formula  system  method  remark  net spin moment (charge state -1) [μB]  length of the O atom's shortest bond, to Ga (charge state -1) [Å]  intrinsic atomic orbital (IAO) charge of the O atom (charge state -1) [e]  largest Hirshfeld spin of one atom, on O (charge state -1) [μB]
O interstitial near the amorphous SiO2/amorphous InGaZnO4 interface  1.7 Å into the amorphous InGaZnO4 from interface 2, bonded to 1 O at charge +2, bonded to 1 Ga + 1 In + 1 Zn at charge -2  HSE06  one site in one model  1  1.964  -0.62  0.70